At the PBEsol level, PtCuSb2 (P-3m1, No. 164) shows a bulk elastic modulus of 109 GPa.
According to MACE-MPA-0 (machine-learned potential), Pt2Cu3 (C2/m, No. 12) has a bulk elastic modulus of 171 GPa.
According to LDA, ilmenite-type CaPbO3 (R-3, No. 148) has a bulk elastic modulus of 123 GPa.
At the PBEsol level, ordered AlP0.75As0.25 (P-4m2, No. 115) shows a bulk elastic modulus of 83 GPa.
According to PET-OMat-S (machine-learned potential), Mg4AuIn (I422, No. 97) has a bulk elastic modulus of 50 GPa.
At the PBEsol level, Fr2SnCl4 (I4/mmm, No. 139) shows a bulk elastic modulus of 19 GPa.
According to PBEsol, Au4CuIn (C2/m) has a bulk elastic modulus of 150 GPa.
At the PET-OMAD-S (machine-learned potential) level, HfSiC2 (Pmn2_1, No. 31) shows a bulk elastic modulus of 210 GPa.
According to PBEsol, CdCoSnSe4 (I-4) (remark: not the ground state) has a bulk elastic modulus of 31 GPa.
According to PET-MAD-S 1.6 (machine-learned potential), K2LiF3 (C2/c, No. 15) has a bulk elastic modulus of 34 GPa.
At the PBEsol level, HfPdSi (P-6m2) shows a bulk elastic modulus of 177 GPa.
At the LDA level, ZnCN2 (R-3m, No. 166) shows a bulk elastic modulus of 142 GPa.
According to PBEsol, SnPtTe4 (P2/m, No. 10) has a bulk elastic modulus of 59 GPa.
At the SevenNet-0 (machine-learned potential) level, CuAl3As2Se2 (P-4m2) shows a bulk elastic modulus of 67 GPa.
At the PET-OMAD-S (machine-learned potential) level, Zn2SnSiN4 (Pm) shows a bulk elastic modulus of 142 GPa.
According to PBEsol, ScZrCdZn (P4mm) has a bulk elastic modulus of 93 GPa.